Calculations on Br at the Te position in 2H-MoTe₂ with DD-RSH-CAM yield a Br–Mo nearest-neighbour bond length for charge 0 of 2.59 Å, a Br off-site displacement, q = 0 of 0.18 Å, a Br–Mo nearest-neighbour bond length for charge -1 of 2.65 Å and a Br off-site displacement, q = -1 of 0.20 Å.